(2×2) phase of fcc-site O on Ir(111) at 1/4 ML coverage, surface Ir atom (bonded to 9 Ir, and to O of the adsorbate; 1.2 Å below the adsorbate-free surface's top heavy atom) beside intact adsorbed OH, coverage 0.98 per nm² by r2SCAN+rVV10 → min. Ir-Ir bond distance 2.70 angstrom, length of the longest iridium–iridium bond 2.74 angstrom, surface–adsorbate Ir–O bond length 1.95 angstrom